Simulation summary

Ti on the Ni sublattice at the Σ9 (221)[1-10] symmetric tilt GB of CsCl-ordered NiAl, 0.74 nm² per solute atom | RPBE (remark: not checked against measurements) | energy of the solute at its most stable segregation site minus that on a substitutional site in bulk NiAl -1.09 eV